{"formula": "Ru(C6H6)(chd)* → Ru(cyclo[CCHCHCHCHCH])(chd)* + H* on Ru(0001) with 7.5 CO/nm² preadsorbed", "case": "1.59 nm² cell, chd: 1,3-cyclohexadiene", "xc": "RPBE//rev-vdW-DF2", "remark": "the reactant is unbound in this method, so this means little", "activation energy from the adsorbed reactant [eV]": 0.62}
{"formula": "splitting of surface-bound CH3CH2OH into surface-bound CH3CHOH and one hydrogen adatom on rhodium (111) precovered with methylcyclopentadienyl at an areal density of 1.9 nm⁻²", "case": "supercell area of 1.57 nm²", "xc": "rev-vdW-DF2", "remark": "this method missed its lab check on clean surfaces' barriers", "activation energy from the adsorbed reactant [eV]": 0.66, "reverse reaction barrier with respect to separately adsorbed products [eV]": 0.76}
{"formula": "reaction SiH2Cl2* → SiHCl2* + H* on Si-terminated CoSi2(111) precovered with 1.8 PF3 per nm²", "case": "supercell area of 1.12 nm²", "xc": "optB88-vdW//rev-vdW-DF2", "remark": "the same calculation in rev-vdW-DF2 missed its lab check on clean surfaces' barriers", "activation energy from the adsorbed reactant [eV]": 0.67, "reverse reaction barrier with respect to separately adsorbed products [eV]": 1.34, "apparent activation energy relative to the gas-phase reactant [eV]": 0.13}
{"formula": "bond cleavage in SiH2I2* giving SiHI2* + H* on Si-terminated C54-TiSi2(111) after preadsorption of 5.9 I atoms nm⁻²", "case": "supercell area of 1.36 nm²", "xc": "rev-vdW-DF2", "remark": "this method missed its lab check on clean surfaces' barriers; the layer has a lower arrangement that the search missed; the surface itself rearranges; only an estimate, as no saddle converged", "activation energy from the adsorbed reactant [eV]": 1.25, "apparent activation energy relative to the gas-phase reactant [eV]": 0.73}
{"formula": "reaction O2* → 2 O* on Al/Cu-terminated η2-CuAl(001) (axes b < c < a)", "xc": "RPBE//rev-vdW-DF2", "remark": "the saddle has no imaginary mode on a rigid slab; it probably has a faster way to split; the saddle is mainly another motion than the bond's breaking", "activation energy from the adsorbed reactant [eV]": 0.05, "apparent activation energy relative to the gas-phase reactant [eV]": -2.76}
{"formula": "the reaction Hf(HN(CH3)2)(N(CH3)2)2(NH2)(Cp)* → Hf(N(CH3)2)2(NH2)(Cp)* + HN(CH3)2* on Hf/N-terminated HfN(100)", "xc": "r2SCAN+rVV10//rev-vdW-DF2", "remark": "the same calculation in rev-vdW-DF2 missed its lab check; only an estimate, as no saddle converged", "activation energy from the adsorbed reactant [eV]": 0.32}
{"formula": "decomposition of surface-bound CH3CH(CH3)OH to surface-bound CH3C(CH3)OH and H on Mo(110) with 4.5 coadsorbed N(CH3)2 per nm²", "case": "supercell area of 1.12 nm²", "xc": "optB88-vdW//rev-vdW-DF2", "remark": "the same calculation in rev-vdW-DF2 missed its lab check on clean surfaces' barriers; the layer rearranges into a higher form than its reference, and a lower one may exist", "activation energy from the adsorbed reactant [eV]": 1.83, "apparent activation energy relative to the gas-phase reactant [eV]": 1.37}
{"formula": "elementary step HCOOH* → COOH* + H* on Ir(111) precovered with 1.9 cyclopentadienyl groups per nm²", "case": "supercell area of 1.61 nm²", "xc": "rev-vdW-DF2", "remark": "this method missed its lab check on clean surfaces' barriers; the layer has a lower arrangement that the search missed", "activation energy from the adsorbed reactant [eV]": 0.48, "reverse reaction barrier with respect to separately adsorbed products [eV]": 1.34}
{"formula": "reaction Ni(iPr-amd)2* → Ni(CH3CH(CH3)NC(CH3)NC(CH3)CH3)(iPr-amd)* + H* on Al/Ni-terminated NiAl(110) precovered with 8.5 H per nm²", "case": "1.64 nm² cell, iPr-amd: N,N'-diisopropylacetamidinate", "xc": "r2SCAN+rVV10//rev-vdW-DF2", "remark": "the same calculation in rev-vdW-DF2 missed its lab check on clean surfaces' barriers; the barrier may be far too high, as the path may not begin at the reactant's lowest pose; the surface itself rearranges", "activation energy from the adsorbed reactant [eV]": 1.01}
{"formula": "CH2C–H bond-breaking step CH2CH* → CH2C* + H* on Al-terminated D023-ZrAl3(110)", "xc": "rev-vdW-DF2", "remark": "this method missed its lab check", "activation energy from the adsorbed reactant [eV]": 0.80}
{"formula": "dissociation of adsorbed MoOCl4 into adsorbed MoOCl3 and Cl on I-covered, Si-terminated tetragonal MoSi2(112) (5.6 I nm⁻²)", "case": "supercell area of 1.24 nm²", "xc": "r2SCAN+rVV10//rev-vdW-DF2", "remark": "the same calculation in rev-vdW-DF2 missed its lab check on clean surfaces' barriers; the surface itself rearranges; the layer rearranges into a higher form than its reference, and a lower one may exist; the search may have missed a lower arrangement of the layer", "activation energy from the adsorbed reactant [eV]": 0.15}
{"formula": "the reaction CH3CHCH2* → CH3CHCH* + H* on Al/Ru-terminated RuAl(110)", "xc": "rev-vdW-DF2", "remark": "this method missed its lab check", "activation energy from the adsorbed reactant [eV]": 0.24, "apparent activation energy relative to the gas-phase reactant [eV]": -1.12}
{"formula": "Si2Cl6* → SiCl2SiCl3* + Cl* elementary reaction on Si-terminated PtSi ((011) facet, axes b < a < c) with an Pt precoverage of 17.7 per nm²", "case": "supercell area of 1.58 nm²", "xc": "r2SCAN+rVV10//rev-vdW-DF2", "remark": "the same calculation in rev-vdW-DF2 missed its lab check on clean surfaces' barriers", "activation energy from the adsorbed reactant [eV]": 0.20, "apparent activation energy relative to the gas-phase reactant [eV]": -0.83}
{"formula": "dissociation of adsorbed Si3H8 into adsorbed SiH3SiH2SiH2 and H on Ni/Si-terminated NiSi(111) with 6.9 preadsorbed Cl atoms per nm²", "case": "supercell area of 1.16 nm²", "xc": "rev-vdW-DF2", "remark": "this method missed its lab check on clean surfaces' barriers; an adsorbed state may be short-lived", "activation energy from the adsorbed reactant [eV]": 0.30}